Calculated properties

Task: estimate the r²SCAN+D3(BJ)-ATM+SOC result for Ta$_{5}$NbSi$_{2}$ [P-4m2] (remark: doubtful: the cell and its end members may not have kept one structure).
Answer: alloy formation enthalpy from the Pm-3n parent compounds Nb$_{3}$Si and Ta$_{3}$Si 0.980 meV/atom